First-principles data

r2SCAN run on ordered FrCs₀.₅Rb₀.₅PtH₂ [Amm2, no. 38] finished: volume = 26.5 Å³/atom
LDA+SOC run on Ni₂CuSn [I4/mmm, no. 139], +2% biaxial strain in (001), no Poisson relaxation finished: average DOS within approximately ±0.2 eV of the Fermi level = 0.607 states/eV per atom, average v_F = 5.005 10⁵ m/s
LDA run on NbNiAs [P6̄2m, no. 189], lattice fixed to that of MoNiAs finished: average DOS within approximately ±0.2 eV of the Fermi level = 0.570 states/eV per atom
PBEsol0 run on InMnGaF₆ [P312, no. 149], biaxially strained by -1.5% in the (0001) plane (remark: without LO-TO splitting) finished: top zone-centre optical mode = 526 cm-1